DFT results

tetragonal AlGa2In2Sb5 (I-4m2, tetragonal) / PET-OMat-S+D3(BJ) (machine-learned potential) / bulk modulus 46 GPa
trigonal Al3Ru6Ta2Ti (P-3m1, trigonal) / DFT (PBEsol) / bulk modulus 248 GPa
triclinic Al5O36Sc3Y16 (P1, triclinic) / DFT (r2SCAN) / bulk modulus 131 GPa
tetragonal CdLi2SiTe4 (I-42m, tetragonal) / hybrid DFT (HSE06) / bulk modulus 29 GPa
monoclinic BaBr2H (P2/m, monoclinic) / DFT (r2SCAN) / bulk modulus 27 GPa
orthorhombic BiCs2K2O12Ta3 (Fmmm, orthorhombic) / MACE-MPA-0 (machine-learned potential) / bulk modulus 116 GPa
rhombohedral As5La8S3 (R-3m, rhombohedral) / MACE-MPA-0 (machine-learned potential) / bulk modulus 70 GPa
L12 AlPt3 / EAM (force field) / bulk modulus 245 GPa
monoclinic Sc8Se9Te3 (C2, monoclinic) / MACE-MPA-0 (machine-learned potential) / bulk modulus 38 GPa
tetragonal BiSc4Se2Te (I-4m2, tetragonal) / PET-OMat-S (machine-learned potential) / bulk modulus 68 GPa
W5MoAl2 (P-4m2) / DFT (PBEsol) / bulk modulus 263 GPa
triclinic CuHLiPS4 (P1, triclinic) / DFT (PBEsol) / bulk modulus 32 GPa
orthorhombic Al8CoIr2NiRh2 (Imm2, orthorhombic) / MACE-MPA-0 (machine-learned potential) / bulk modulus 167 GPa
Co4Se4BrCl3 (P1) / r2SCAN+rVV10 / bulk modulus 39 GPa
orthorhombic GeN4O2SnTi8 (Imm2, orthorhombic) / DFT (PBEsol) / bulk modulus 200 GPa
tetragonal Pd8Te (I4/mmm, tetragonal) / PET-MAD-S 1.6 (machine-learned potential) / bulk modulus 158 GPa
cubic NiO6Sr2U (Fm-3m, cubic) / DFT (r2SCAN) / bulk modulus 135 GPa
monoclinic BiGa2Hf3Ni4SbZr (C2, monoclinic) / PET-OMat-S (machine-learned potential) / bulk modulus 122 GPa
orthorhombic Ag2S2SeSn (Cmc21, orthorhombic) / PET-OMAD-S (machine-learned potential) / bulk modulus 54 GPa
rhombohedral BaMgO8Se2 (R-3, rhombohedral) / DFT (r2SCAN) / bulk modulus 52 GPa
orthorhombic GeTaV (Imma, orthorhombic) / PET-OMat-S (machine-learned potential) / bulk modulus 186 GPa
orthorhombic AlGaMgO4 (Imma, orthorhombic) / DFT (PBEsol) / bulk modulus 184 GPa
rhombohedral Ge2IrNi6RuSi6 (R3, rhombohedral) / SevenNet-l3i5 (machine-learned potential) / bulk modulus 154 GPa
Sr2La6LiMg3 (I4mm) / PET-OMat-S (machine-learned potential) / bulk modulus 23 GPa
Sr6Zn5Al (Cmmm) / DFT (PBEsol) / bulk modulus 29 GPa
tetragonal LaNiP2Rh (P4/nmm, tetragonal) / PET-OMat-S (machine-learned potential) / bulk modulus 141 GPa
Mo3Co3Al2 (R32) / DFT (PBEsol) / bulk modulus 217 GPa
cubic CsN4RbV2 (F-43m, cubic) / PET-OMAD-S (machine-learned potential) / bulk modulus 111 GPa
triclinic AuB2CuS4 (P1, triclinic) / DFT (r2SCAN) / bulk modulus 61 GPa
tetragonal AsLi2S4Tl (I-42m, tetragonal) / DFT (PBEsol) / bulk modulus 31 GPa
hexagonal NiSr3 (P6322, hexagonal) / hybrid DFT (HSE06) / bulk modulus 18 GPa
NiCuAl3 (R3m) / DFT (PBEsol) / bulk modulus 122 GPa